DFT results

Calculations on the reaction COOH* → CO<sub>2</sub>* + H* on Si-terminated ZrSi<sub>2</sub>(021) (axes c < a < b) with rev-vdW-DF2 yield a breaking O-H bond distance at the TS of 1.21 Å, a magnitude of the TS imaginary frequency with the slab atoms held fixed of 1151 1/cm, a net Bader charge of the adsorbate at the transition state of -1.28 e and a zero-point vibrational energy correction to the forward reaction barrier of -0.20 eV.
With rev-vdW-DF2, we obtain for the loss of one H atom from adsorbed H<sub>2</sub>O to the Ir(111) surface, leaving OH* and H*, at a CH<sub>2</sub>CHCH<sub>2</sub> precoverage of 2.9 per nm² (1.03 nm² cell) a breaking O-H bond distance at the TS of 1.40 Å, a magnitude of the TS imaginary frequency with the slab atoms held fixed of 1094 1/cm, a net Bader charge of the adsorbate at the transition state of -0.22 e and a zero-point vibrational energy correction to the forward reaction barrier of -0.12 eV.
Calculations on the conversion of adsorbed H<sub>2</sub>O and adsorbed chlorine into adsorbed HCl and adsorbed OH on Si/Ti-terminated Ti<sub>5</sub>Si<sub>3</sub>(0001) with rev-vdW-DF2 (remark: the program warned about an electronic state) yield a breaking O-H bond distance at the TS of 1.84 Å, a transition-state H–Cl distance for the bond being formed of 1.32 Å, a magnitude of the TS imaginary frequency with the slab atoms held fixed of 136 1/cm, a net Bader charge of the adsorbate at the transition state of -0.75 e and a zero-point vibrational energy correction to the forward reaction barrier of -0.14 eV.
Calculations on the reaction CH3OH* → CH3O* + H* on Rh(111) precovered with 2.5 Me-amd per nm² (1.57 nm² cell, Me-amd: N,N'-dimethylacetamidinate) with rev-vdW-DF2 yield a breaking O-H bond distance at the TS of 1.53 Å, a magnitude of the TS imaginary frequency with the slab atoms held fixed of 421 1/cm, a net Bader charge of the adsorbate at the transition state of -0.34 e and a zero-point vibrational energy correction to the forward reaction barrier of -0.19 eV.
Calculations on the dissociation H<sub>2</sub>O* → OH* + H* on the Mo(110) surface precovered with 1.1 toluene molecules per nm² (1.75 nm² cell) with rev-vdW-DF2 yield a breaking O-H bond distance at the TS of 1.19 Å, a magnitude of the TS imaginary frequency with the slab atoms held fixed of 1153 1/cm, a net Bader charge of the adsorbate at the transition state of -0.39 e and a zero-point vibrational energy correction to the forward reaction barrier of -0.18 eV.
Calculations on the reaction OH* → H* + O* on Si-terminated IrSi(011) (axes b < a < c) precovered with 15.3 Si per nm² (1.57 nm² cell) with rev-vdW-DF2 (remark: the barrier may be too high, as the path starts above the reactants' lowest state; the surface itself rearranges; the layer is metastable) yield a breaking O-H bond distance at the TS of 1.27 Å, a magnitude of the TS imaginary frequency with the slab atoms held fixed of 1108 1/cm, a net Bader charge of the adsorbate at the transition state of -1.34 e and a zero-point vibrational energy correction to the forward reaction barrier of -0.16 eV.
With rev-vdW-DF2, we obtain for the reaction HCOOH* → HCOO* + H* on Ru(10-15) precovered with 2.2 TMM per nm² (1.35 nm² cell, tmm: trimethylenemethane) (remark: the layer has a lower arrangement that the search missed; the barrier may be too high, as the path starts above the reactants' lowest state; counts from the reactant's rearranged layer; the top may be too high, as its layer is in a higher form than the reactant's; the search may have missed a lower arrangement of the layer) a breaking O-H bond distance at the TS of 1.31 Å, a magnitude of the TS imaginary frequency with the slab atoms held fixed of 1208 1/cm, a net Bader charge of the adsorbate at the transition state of -0.37 e and a zero-point vibrational energy correction to the forward reaction barrier of -0.19 eV.